Calculated properties

- Na2PdC2 in P-3m1: DFT-r2SCAN density 3.27 g cm⁻³, E_compound − E_competing phases 20 meV atom⁻¹, atomization energy per atom 4.33 eV/atom
- Zr3Ir3PbBi2 in Imm2: DFT-r2SCAN magnetization M 0.00 μB/atom